Calculated properties

Hf₃Te₂ (space group I4/mmm) by LDA => electronic density of states near the Fermi level (within about 0.4 eV) 0.640 states/eV per atom
Nb₃AsP₂ (space group Fdd2) by r²SCAN => volume 16.5 A^3/atom
Ga₂ZnCu₂Se₃S₂ (space group Cm) by LDA => harmonic mean of the directional hole effective masses 0.202 m_e, mixing enthalpy with respect to Cm Cu₂ZnGa₂S₅ and Cm Cu₂ZnGa₂Se₅ -1.511 meV atom⁻¹
Ge₅Si₄C (space group Imm2) by LDA => electronic density of states near the Fermi level (within about 0.4 eV) 0.074 states/eV per atom
(010) GaInTe₃ surface (space group Cc), 19.2 Å film by HSE12s => calculated minimum vertical band gap 1.650 eV
CaInVF6 (space group P312), neutral O interstitial, 27-atom cell by PBEsol => M_tot per cell 4 μ_B, highest spin moment of any atom 1.276 μ_B
stannite-type SnZnCu₂Se₄, W-for-Sn substitution, 1 in 4 by r2SCAN0 => calculated largest energy gap near the Fermi level 1.362 eV, calculated E_LUMO − E_HOMO 1.362 eV, M_tot per cell 2 μ_B, highest spin moment of any atom 1.366 μ_B [observed: undoped SnZnCu2Se4 (kesterite, I-4): band gap 1.0 eV (approximate value)]
ZnIrY (space group Cmcm) by HSEsol => electronic density of states near the Fermi level (within about 0.2 eV) 0.399 states/eV per atom